First-principles data

| Formula | Space group | System | Method | Remark | Result | experiment |
|---|---|---|---|---|---|---|
| cubic Ni21U2B6 | Fm-3m, no. 225 | (111) surface | RPBE | - | adsorption energy of atomic hydrogen at the GGA-RPBE level -0.54 eV; CH3 adsorption energy (RPBE) 0.60 eV; ΔE_H* − ΔE_CH3* from RPBE -1.13 eV | - |
| tetragonal CuHfSi2 | P4/nmm, no. 129 | - | DFT-PBEsol | - | cell volume per atom 14.8 Å3/atom | - |
| hexagonal Zr5Si3N | P63/mcm, no. 193 | - | DFT-r2SCAN | - | cell volume per atom 16.9 Å3/atom | - |
| orthorhombic Sn3Ti2 | Cmce, no. 64 | (010) surface | PET-MAD, on structures that it relaxed and DFT didn't | on (010), next to Ti | Ea(CH4(g) dissociative adsorption, MLIP//MLIP) 0.91 eV; dissociation barrier of adsorbed CH4 (MLIP, on MLIP-relaxed structures) 1.22 eV; CH4 dissociation TS energy from a machine-learning potential on structures it optimized 0.91 eV; co-adsorption energy of neighbouring CH4 fragments from a machine-learning interatomic potential at its own optimised geometries 0.27 eV | - |
| hexagonal ZnIr3 | P63/mmc, no. 194 | (10-10) surface | DFT-r2SCAN | - | surface energy per unit area 1.87 J m-2 | - |
| rhombohedral Zr4HoNd3O14 | R-3m, no. 166 | (21-31) surface | DFT-r2SCAN | - | surface energy per unit area 1.24 J m-2 | - |
| tetragonal In5PdDy | P4/mmm, no. 123 | - | DFT-r2SCAN | - | rigidity modulus 29 GPa; Young's modulus 76 GPa | - |
| MgAg7 | Fm-3m | - | DFT-r2SCAN | - | theoretical energy band gap 0.00 eV | - |
| trigonal Bi2Se | P-3m1, no. 164 | - | rev-vdW-DF2 | - | ρ 8.65 g/cm^3; decomposition energy (negative if stable) 4 meV per atom; density of states at the Fermi energy 0.08 per eV per atom | - |
| MgCd3Se4 | P-43m | gap: HSE06, wavelength: 589, thickness: 500 | an independent-particle absorption spectrum (r2SCAN+rVV10, shifted to HSE06's gap) | - | theoretical optical absorption edge minus bandgap 0.02 eV; refractive index at 589 nm 2.67; Δn at 589 nm 0.000 | - |
| MnPt8 | I4/mmm | (301) surface | RPBE | - | adsorption energy of atomic hydrogen at the GGA-RPBE level -0.37 eV; adsorption energy of atomic sulfur at the GGA-RPBE level -1.18 eV; RPBE adsorption energy difference E_ads(H) − E_ads(S) 0.81 eV | - |
| IrN2 | P21/c | (100) surface | DFT-r2SCAN | - | surface energy per unit area 1.77 J m-2 | - |
| tetragonal W8PbBa7O32 | I-4, no. 82 | - | B3LYP | - | cell volume per atom 17.3 Å3/atom | - |
| Sc2Ni3Ru | P63/mmc | - | DFT-r2SCAN | the magnetic order is undecided | maximum local magnetic moment 0.16 μ_B; magnetization 0.06 T; magnitude of the spin polarization at the Fermi level 20 %; E(lowest non-FM order) − E(FM) 0.0 meV per magnetic atom | - |
| monoclinic HfS3 | P21/m, no. 11 | - | DD-RSH-CAM with spin-orbit coupling | - | theoretical energy band gap 2.24 eV | optical gap 1.95 eV (ZrSe3 type, diffuse reflectance spectroscopy) |
| cubic Pt4NdNa | F-43m, no. 216 | (311) surface | r2SCAN+rVV10 | - | surface energy per unit area 1.75 J m-2 | - |
| orthorhombic AlInCdO4 | Cmcm, no. 63 | - | DFT-r2SCAN | - | formation energy per atom -2.15 eV atom⁻¹ | - |
| cubic Ti3SbH | Pm-3m, no. 221 | spin polarisation off | DFT-r2SCAN | - | formation energy per atom -0.52 eV atom⁻¹ | - |
| rhombohedral La2GeS | R-3m, no. 166 | - | r2SCAN+rVV10 | - | formation energy per atom -1.72 eV atom⁻¹ | - |
| monoclinic Y5S7 | C2/m, no. 12 | - | DFT-r2SCAN | - | cell volume per atom 22.9 Å3/atom | - |
| triclinic SnCsSe3 | P-1, no. 2 | - | r2SCAN+rVV10 | - | ρ 4.80 g/cm^3; decomposition energy (negative if stable) -15 meV per atom; atomisation energy per atom 3.29 eV atom⁻¹ | density 4.762 g/cm³ (triclinic, single crystal, X-ray density) |
| orthorhombic CoZr2Sc | Pnma, no. 62 | - | DFT-r2SCAN | - | rigidity modulus 33 GPa; Young's modulus 90 GPa | - |
| Ti2V4O9 | P-3c1 | - | r2SCAN+U | - | incompressibility 209 GPa | - |
| tetragonal AuSrSi3 | I4mm, no. 107 | - | DFT-r2SCAN | - | ρ 6.31 g/cm^3; decomposition energy (negative if stable) 77 meV per atom; atomisation energy per atom 4.22 eV atom⁻¹; density of states at the Fermi energy 0.24 per eV per atom | - |
| rhombohedral Co8MnHf3 | R3m, no. 160 | double counting: fixed, kelvin: 600 | r2SCAN+DMFT at 600 K with a fixed double counting | - | relative DMFT spectral weight of the magnetic ions at the poorer gap edge (taken as 0 for no gap or a gap set by a wide band) 0.00 % | - |
| monoclinic Cd2MgTe3 | Cc, no. 9 | - | DFT-HSE06 | - | cell volume per atom 34.8 Å3/atom | - |
| monoclinic Ag2VO6P | C2/m, no. 12 | - | DD-r2SCANH with spin-orbit coupling | - | theoretical energy band gap 3.86 eV | - |
| cubic LuBa2SbO6 | Fm-3m, no. 225 | - | r2SCAN+rVV10 | - | ρ 7.60 g/cm^3; decomposition energy (negative if stable) -129 meV per atom; atomisation energy per atom 5.89 eV atom⁻¹ | - |
| orthorhombic V7RuBa24O40 | Imm2, no. 44 | - | DFT-r2SCAN | the magnetic order is undecided | magnetic moment 0.07 μB per atom | - |
| orthorhombic In2IrLa | Cmcm, no. 63 | - | DFT-r2SCAN | - | ρ 9.96 g/cm^3; decomposition energy (negative if stable) -10 meV per atom; atomisation energy per atom 4.66 eV atom⁻¹; density of states at the Fermi energy 0.46 per eV per atom | - |
| orthorhombic MoTa | Cmmm, no. 65 | - | DFT-r2SCAN | - | rigidity modulus 78 GPa; Young's modulus 211 GPa | - |
| orthorhombic Sn7Ag24Fe | Imm2, no. 44 | - | DFT (LDA) | the magnetic order is undecided | magnetic moment 0.10 μB per atom | - |